DFT results

An O atom (bonded to 3 Ga at 1.86 to 1.92 Å) (the higher in coupling of 2 such) in Ga2O3 in the amorphous state (quenched, defect-free, sample ID 6) was studied in r²SCAN (remark: such values missed their lab check; a learned potential made the glass), where its ¹⁷O quadrupole coupling C_Q (eQV_zz/h) equals 5.98 MHz and its electric field gradient asymmetry parameter equals 0.20.

An O atom (bonded to 1 In, 1 Ga and 2 Zn; 2.96 Å from the defect) at an O vacancy holding one H (charge +1; as H on metal; the missing O was bonded to 2 Ga and 1 Zn; nearest metals Ga at 1.7 Å, Ga at 1.7 Å, Zn at 2.6 Å, Ga at 3.5 Å and Zn at 3.5 Å) in amorphous In-Ga-Zn-O (In:Ga:Zn = 2:3:1) was studied in HSE06 on r2SCAN geometries (remark: such values missed their lab check; a learned potential made the glass; includes a lasting rearrangement of the glass; the sign means little, as η is near 1), where its ¹⁷O quadrupole coupling C_Q (eQV_zz/h) equals -3.23 MHz.

An O atom (bonded to 1 In, 2 Ga and 1 Zn at 1.92 to 2.21 Å) in amorphous In-Ga-Zn-O (In:Ga:Zn = 1:3:6) (quenched, defect-free, sample ID 5) was studied in HSE06 on r2SCAN geometries (remark: such values missed their lab check; a learned potential made the glass), where its ¹⁷O quadrupole coupling C_Q (eQV_zz/h) equals -2.27 MHz.

An O atom (bonded to 4 In; 2.53 Å from the defect) at an O vacancy with one H 3.4 Å away (charge -1; as H on metal; the missing O was bonded to 2 In, 1 Ga and 1 Zn; the metals nearest to the vacant site are In at 1.9 Å, In at 1.9 Å, In at 2.5 Å, Zn at 2.5 Å and Ga at 3.3 Å) in amorphous In-Ga-Zn-O (In:Ga:Zn = 3:1:1) was studied in LAK on r2SCAN geometries (remark: such values missed their lab check; a learned potential made the glass; metals trap two of the electrons, and in HSE06 such forms are almost never as stable as charge +1), where its ¹⁷O quadrupole coupling C_Q (eQV_zz/h) equals -3.53 MHz.

Within r²SCAN, an O atom (bonded to 1 In, 1 Ga and 1 Zn; 2.41 Å from the defect) at an O vacancy with one H 3.7 Å away (charge -1; as H on metal; the missing O was bonded to 1 In and 2 Zn; the metals nearest to the vacant site are In at 1.7 Å, Zn at 1.8 Å, Zn at 1.9 Å, Zn at 2.5 Å and Zn at 3.2 Å) in low-density non-crystalline InGaZnO4 (mass density 5.24 g/cm³) (remark: such values missed their lab check; a learned potential made the glass; metals trap two of the electrons, and in HSE06 such forms are almost never as stable as charge +1) is found to have a ¹⁷O quadrupole coupling C_Q (eQV_zz/h) of 4.92 MHz and an electric field gradient asymmetry parameter of 0.24.

Within HSE06 on r2SCAN geometries, an O atom (bonded to 3 In and 1 Zn; 3.05 Å from the defect) at interstitial H (charge -1; as H on metal; nearest metals In at 1.7 Å, In at 1.8 Å, In at 2.7 Å, Zn at 3.4 Å and Zn at 3.6 Å) in a-In-Zn-O (cation ratio In:Zn = 5:1) (remark: such values missed their lab check; a learned potential made the glass; usually not the lowest form at this charge) is found to have a ¹⁷O quadrupole coupling C_Q (eQV_zz/h) of 1.93 MHz.

Within LAK on r2SCAN geometries, an O atom (bonded to 3 Ga; 3.79 Å from the defect) at interstitial H (charge -1; as a hydroxyl; nearest metals Ga at 2.3 Å, Zn at 2.4 Å, Ga at 2.6 Å, Ga at 3.1 Å and Zn at 3.2 Å) in a-Ga-Zn-O (cation ratio Ga:Zn = 5:1) (remark: such values missed their lab check; a learned potential made the glass; metals trap two of the electrons) is found to have a ¹⁷O quadrupole coupling C_Q (eQV_zz/h) of 6.23 MHz.

An O atom (bonded to 3 In; 3.84 Å from the defect) at an O vacancy (charge 0; the missing O was bonded to 2 In and 1 Ga; nearest metals Ga at 1.6 Å, In at 1.9 Å, In at 2.6 Å, Ga at 3.1 Å and In at 3.6 Å) in a-In-Ga-O (cation ratio In:Ga = 2:1) was studied in HSE06 on r2SCAN geometries (remark: such values missed their lab check; a learned potential made the glass), where its ¹⁷O quadrupole coupling C_Q (eQV_zz/h) equals 6.98 MHz.

An O atom (bonded to 2 Ga and 2 Zn; 3.96 Å from the defect) at interstitial H (charge -1; as a hydroxyl; nearest metals Zn at 2.2 Å, Zn at 2.3 Å, Zn at 2.4 Å, Zn at 2.5 Å and Zn at 2.8 Å) in a-Ga-Zn-O (cation ratio Ga:Zn = 1:1) was studied in HSE06 on r2SCAN geometries (remark: such values missed their lab check; a learned potential made the glass; metals trap two of the electrons; includes a lasting rearrangement of the glass), where its ¹⁷O quadrupole coupling C_Q (eQV_zz/h) equals -1.85 MHz.

Within r²SCAN, an O atom (bonded to 1 In and 2 Ga; 2.75 Å from the defect) at an O vacancy holding one H (charge -1; as H on metal; the missing O was bonded to 2 Ga; nearest metals Ga at 1.4 Å, Ga at 1.7 Å, Ga at 2.6 Å, In at 2.9 Å and In at 3.5 Å) in a-In-Ga-O (cation ratio In:Ga = 1:2) (remark: such values missed their lab check; a learned potential made the glass; metals trap two of the electrons, and in HSE06 such forms are almost never as stable as charge +1) is found to have a ¹⁷O quadrupole coupling C_Q (eQV_zz/h) of 5.31 MHz and an electric field gradient asymmetry parameter of 0.55.

Within r²SCAN, an O atom (bonded to 5 In; 2.58 Å from the defect) at an O vacancy holding two H (charge 0; as two H on metals; the missing O was bonded to 3 In; nearest metals In at 2.2 Å, In at 2.3 Å, In at 2.4 Å, In at 3.2 Å and In at 3.2 Å) in In2O3 in the amorphous state (remark: such values missed their lab check; a learned potential made the glass) is found to have a ¹⁷O quadrupole coupling C_Q (eQV_zz/h) of 1.00 MHz and an electric field gradient asymmetry parameter of 0.45.

Within r²SCAN, an O atom (bonded to 3 Ga at 1.84 to 2.15 Å) in a-In-Ga-O (cation ratio In:Ga = 1:5) (quenched, defect-free, sample ID 8) (remark: such values missed their lab check; a learned potential made the glass) is found to have a ¹⁷O quadrupole coupling C_Q (eQV_zz/h) of 5.02 MHz and an electric field gradient asymmetry parameter of 0.49.

Within r²SCAN, an O atom (bonded to 2 Ga and 2 Zn; 2.84 Å from the defect) at an O vacancy (charge 0; the missing O was bonded to 3 Ga; nearest metals Ga at 1.5 Å, Ga at 1.9 Å, Ga at 2.2 Å, Ga at 3.1 Å and Zn at 3.4 Å) in a-Ga-Zn-O (cation ratio Ga:Zn = 2:1) (remark: such values missed their lab check; a learned potential made the glass; includes a lasting rearrangement of the glass) is found to have a ¹⁷O quadrupole coupling C_Q (eQV_zz/h) of 2.91 MHz and an electric field gradient asymmetry parameter of 0.88.

Within r²SCAN, an O atom (bonded to 4 In; to 3 In without the defect; 3.45 Å from the defect) at an O vacancy holding one H (charge -1; as H on metal; the missing O was bonded to 3 In; nearest metals In at 1.4 Å, In at 2.2 Å, In at 2.6 Å, In at 3.6 Å and Ga at 3.8 Å) in amorphous In-Ga-Zn-O (In:Ga:Zn = 4:1:1) (remark: such values missed their lab check; a learned potential made the glass; metals trap two of the electrons, and in HSE06 such forms are almost never as stable as charge +1; includes a lasting rearrangement of the glass) is found to have a ¹⁷O quadrupole coupling C_Q (eQV_zz/h) of 3.02 MHz and an electric field gradient asymmetry parameter of 0.34.

Within r²SCAN, an O atom (neighbours Zn at 1.92 Å (which has 3 O), Zn at 1.98 Å (4 O), In at 2.15 Å (6 O); 2.23 Å from the defect) at an O vacancy with one H 3.9 Å away (charge -1; as H on metal; the missing O was bonded to 1 In and 3 Zn; the metals nearest to the vacant site are Zn at 1.5 Å, Zn at 1.7 Å, Zn at 1.8 Å, Zn at 2.6 Å and Zn at 2.9 Å) in a-In-Zn-O (cation ratio In:Zn = 1:3) (remark: such values missed their lab check; a learned potential made the glass; metals trap two of the electrons, and in HSE06 such forms are almost never as stable as charge +1) is found to have a ¹⁷O quadrupole coupling C_Q (eQV_zz/h) of 4.61 MHz and an electric field gradient asymmetry parameter of 0.73.

An O atom (bonded to 1 In, 1 Ga and 1 Zn; 3.23 Å from the defect) at interstitial H (charge +1; as a hydroxyl; nearest metals Ga at 2.5 Å, Ga at 2.5 Å, Zn at 2.6 Å, In at 2.7 Å and In at 2.7 Å) in amorphous In-Ga-Zn oxide (In:Ga:Zn = 2:1:2) was studied in LAK on r2SCAN geometries (remark: such values missed their lab check; a learned potential made the glass; includes a lasting rearrangement of the glass), where its ¹⁷O quadrupole coupling C_Q (eQV_zz/h) equals 4.77 MHz.

An O atom (bonded to 4 Zn; 3.73 Å from the defect) at an O vacancy holding one H (charge +1; as H on metal; the missing O was bonded to 4 Zn; nearest metals Zn at 1.8 Å, Zn at 1.9 Å, Zn at 2.6 Å, Zn at 2.7 Å and Zn at 3.1 Å) in amorphous Ga-Zn oxide (Ga:Zn = 1:5) was studied in HSE06 on r2SCAN geometries (remark: such values missed their lab check; a learned potential made the glass), where its ¹⁷O quadrupole coupling C_Q (eQV_zz/h) equals -2.63 MHz.

Within HSE06 on r2SCAN geometries, an O atom (bonded to 2 In and 1 Zn at 2.01 to 2.15 Å) in amorphous In-Zn oxide (In:Zn = 2:1) (defect-free, quenched sample 6) (remark: such values missed their lab check; a learned potential made the glass) is found to have a ¹⁷O quadrupole coupling C_Q (eQV_zz/h) of 5.26 MHz.

Within HSE06 on r2SCAN geometries, an O atom (bonded to 3 Ga; 2.92 Å from the defect) at an O vacancy holding two H (charge 0; as two H on metals; the missing O was bonded to 1 In, 1 Ga and 1 Zn; nearest metals Ga at 1.7 Å, Zn at 2.1 Å, In at 2.3 Å, Ga at 3.3 Å and Ga at 3.7 Å) in amorphous In-Ga-Zn oxide (In:Ga:Zn = 1:4:1) (remark: such values missed their lab check; a learned potential made the glass) is found to have a ¹⁷O quadrupole coupling C_Q (eQV_zz/h) of 5.97 MHz.

An O atom (bonded to 4 In at 2.17 to 2.23 Å) in amorphous In-Ga-Zn oxide (In:Ga:Zn = 10:1:1) (defect-free, quenched sample 7) was studied in r²SCAN (remark: such values missed their lab check; a learned potential made the glass), where its ¹⁷O quadrupole coupling C_Q (eQV_zz/h) equals 2.45 MHz and its electric field gradient asymmetry parameter equals 0.72.

An O atom (bonded to 3 In and 1 Ga; 3.62 Å from the defect) at interstitial H (charge +1; as a hydroxyl; nearest metals In at 2.7 Å, In at 2.7 Å, In at 2.8 Å, Ga at 3.0 Å and Ga at 3.4 Å) in a-In-Ga-O (cation ratio In:Ga = 1:1) was studied in r²SCAN (remark: such values missed their lab check; a learned potential made the glass), where its ¹⁷O quadrupole coupling C_Q (eQV_zz/h) equals -2.61 MHz and its electric field gradient asymmetry parameter equals 0.74.

Within LAK on r2SCAN geometries, an O atom (bonded to 3 Ga; 3.96 Å from the defect) at interstitial H (charge -1; as a hydroxyl; nearest metals Zn at 2.4 Å, Zn at 2.4 Å, Zn at 2.4 Å, Zn at 2.7 Å and Ga at 2.9 Å) in a-Ga-Zn-O (cation ratio Ga:Zn = 1:2) (remark: such values missed their lab check; a learned potential made the glass; it may ionize in a larger cell; metals trap two of the electrons, and in HSE06 such forms are almost never as stable as charge +1; includes a lasting rearrangement of the glass) is found to have a ¹⁷O quadrupole coupling C_Q (eQV_zz/h) of 4.24 MHz.

An O atom (bonded to 2 In and 2 Zn; 3.42 Å from the defect) at an O vacancy (charge 0; the missing O was bonded to 1 In, 1 Ga and 1 Zn; nearest metals Ga at 1.4 Å, Zn at 1.6 Å, In at 2.1 Å, Zn at 3.3 Å and Zn at 3.4 Å) in amorphous In-Ga-Zn-O (In:Ga:Zn = 5:1:3) was studied in HSE06 on r2SCAN geometries (remark: such values missed their lab check; a learned potential made the glass), where its ¹⁷O quadrupole coupling C_Q (eQV_zz/h) equals 4.19 MHz.

An O atom (bonded to 3 In and 1 Ga at 2.02 to 2.22 Å) in amorphous In-Ga oxide (In:Ga = 3:1) (defect-free, quenched sample 7) was studied in HSE06 on r2SCAN geometries (remark: such values missed their lab check; a learned potential made the glass), where its ¹⁷O quadrupole coupling C_Q (eQV_zz/h) equals 3.42 MHz.

Within HSE06 on r2SCAN geometries, an O atom (bonded to 4 Zn; 2.95 Å from the defect) at interstitial H (charge -1; as a hydroxyl; nearest metals Zn at 2.2 Å, Zn at 2.4 Å, Zn at 2.5 Å, Zn at 2.5 Å and Zn at 2.6 Å) in a-In-Zn-O (cation ratio In:Zn = 1:2) (remark: such values missed their lab check; a learned potential made the glass; it may ionize in a larger cell; metals trap two of the electrons, and in HSE06 such forms are almost never as stable as charge +1; includes a lasting rearrangement of the glass) is found to have a ¹⁷O quadrupole coupling C_Q (eQV_zz/h) of -2.61 MHz.

Within LAK on r2SCAN geometries, an O atom (bonded to 2 In and 2 Ga; to 1 In and 2 Ga without the defect; 3.26 Å from the defect) at an O vacancy holding one H (charge -1; as H on metal; the missing O was bonded to 1 In, 1 Ga and 1 Zn; nearest metals In at 1.9 Å, Ga at 2.0 Å, Zn at 2.4 Å, In at 2.5 Å and Ga at 3.0 Å) in amorphous In-Ga-Zn oxide (In:Ga:Zn = 3:2:1) (remark: such values missed their lab check; a learned potential made the glass; it may ionize in a larger cell; metals trap two of the electrons, and in HSE06 such forms are almost never as stable as charge +1; includes a lasting rearrangement of the glass) is found to have a ¹⁷O quadrupole coupling C_Q (eQV_zz/h) of 2.22 MHz.

Within r²SCAN, an O atom (bonded to 3 In and 1 Zn at 2.05 to 2.22 Å) in a-In-Zn-O (cation ratio In:Zn = 1:1) (quenched, defect-free, sample ID 6) (remark: such values missed their lab check; a learned potential made the glass; the sign means little, as η is near 1) is found to have a ¹⁷O quadrupole coupling C_Q (eQV_zz/h) of -3.05 MHz and an electric field gradient asymmetry parameter of 0.91.

Within LAK on r2SCAN geometries, an O atom (bonded to 1 In, 1 Ga and 1 Zn; 3.84 Å from the defect) at an O vacancy holding two H (charge +2; as one H on metal and a hydroxyl; the missing O was bonded to 2 In and 2 Zn; nearest metals In at 2.1 Å, In at 2.2 Å, Zn at 2.6 Å, Zn at 3.1 Å and Zn at 3.2 Å) in amorphous In-Ga-Zn-O (In:Ga:Zn = 2:1:3) (remark: such values missed their lab check; a learned potential made the glass) is found to have a ¹⁷O quadrupole coupling C_Q (eQV_zz/h) of 4.52 MHz.

Within r²SCAN, an O atom (bonded to 4 Zn; 3.58 Å from the defect) at an O vacancy holding one H (charge -1; as H on metal; the missing O was bonded to 4 Zn; nearest metals Zn at 1.7 Å, Zn at 1.8 Å, Zn at 1.9 Å, Zn at 2.1 Å and Zn at 3.2 Å) in a-In-Zn-O (cation ratio In:Zn = 1:5) (remark: such values missed their lab check; a learned potential made the glass; it may ionize in a larger cell; metals trap two of the electrons, and in HSE06 such forms are almost never as stable as charge +1) is found to have a ¹⁷O quadrupole coupling C_Q (eQV_zz/h) of -1.83 MHz and an electric field gradient asymmetry parameter of 0.42.

An O atom (bonded to 4 Zn; 3.16 Å from the defect) at interstitial H (charge +1; as a hydroxyl; nearest metals Zn at 2.4 Å, Zn at 2.4 Å, Zn at 2.5 Å, Zn at 2.7 Å and In at 2.7 Å) in amorphous In-Ga-Zn-O (In:Ga:Zn = 1:1:4) was studied in r²SCAN (remark: such values missed their lab check; a learned potential made the glass; the sign means little, as η is near 1), where its ¹⁷O quadrupole coupling C_Q (eQV_zz/h) equals 2.07 MHz and its electric field gradient asymmetry parameter equals 0.97.

Within HSE06 on r2SCAN geometries, an O atom (bonded to 4 Zn; 2.99 Å from the defect) at an O vacancy holding one H (charge -1; as H on metal; the missing O was bonded to 1 In and 2 Zn; nearest metals Zn at 1.9 Å, Zn at 2.0 Å, In at 2.4 Å, In at 2.7 Å and Zn at 2.8 Å) in amorphous In-Ga-Zn-O (In:Ga:Zn = 5:1:6) (remark: such values missed their lab check; a learned potential made the glass; metals trap two of the electrons, and in HSE06 such forms are almost never as stable as charge +1) is found to have a ¹⁷O quadrupole coupling C_Q (eQV_zz/h) of -1.57 MHz.